First-principles data

tetragonal In2SnPb (space group I-4m2, no. 119), uniaxial strain ε = -2% along [010] | r2SCAN+rVV10 | V/N: 27 Å^3/atom